{"formula": "a free-standing (011) film of 8 cation layers cut from polar orthorhombic (Pca21) ZrO2", "case": "polar axis c, with 1 × (O replaced by 2 F) on each face per 38 Å² cell, faces named by its polarization as cut", "xc": "r2SCAN+rVV10", "remark": "not checked against measurements; the film left that phase as it relaxed, and what it became depends on the search", "excess stress per surface in the direction of the 5.27 Å cell edge (positive values tensile) [N/m]": -1.06, "excess stress per surface transverse to the 5.27 Å cell edge (positive values tensile) [N/m]": 0.44, "absolute in-plane excess shear stress per surface parallel to the 5.27 Å cell edge [N/m]": 0.62}